{"compound": "NaBa7Bi3Te3", "space_group": "R3", "method": "r2SCAN+rVV10", "formation energy [eV/atom]": -1.51}
{"compound": "Ti18N11", "space_group": "P3", "system": "no spin", "method": "r²SCAN", "formation energy [eV/atom]": -1.54}
{"compound": "Ba2IrNbO6", "space_group": "P63/mmc", "method": "HSE06", "formation energy [eV/atom]": -2.46}
{"compound": "Ag2AlO2", "space_group": "#166", "method": "r²SCAN", "formation energy [eV/atom]": -1.69}